DFT results

HSE06 (partly with r2SCAN force constants) gives cubic BAs (F-43m) a phonon cutoff frequency of 22.6 THz, a directionally averaged slow transverse sound velocity of 4.84 km s⁻¹, a fast S-wave velocity VS1 averaged over propagation directions of 5.32 km s⁻¹ and an orientation-averaged P-wave velocity VP of 8.03 km s⁻¹.

transition-state theory on r2SCAN+rVV10 (no better than guessing on published processes) predicts that the initial uptake of (cyclopentadienyl)tris(dimethylamido)hafnium after the inhibitor 2,2,6,6-tetramethyl-3,5-heptanedione (enol) (100 Pa; a layer with a one-molecule gap in each cell wherever it stays) on bare Cu(111) vs. a-HfO₂ (6.7 OH/nm²) (precursor pressure at the surface 10 Pa) (remark: this method missed its lab check on sticking probabilities; first steps on ideal surfaces, not a film's selectivity; one patch of a glass that a learned potential made; this approach missed its lab check on selectivity; uptake on Cu(111) may be too high) has a log10 of the relative uptake rate on Cu(111) versus HfO₂ at 150 °C of 0.0.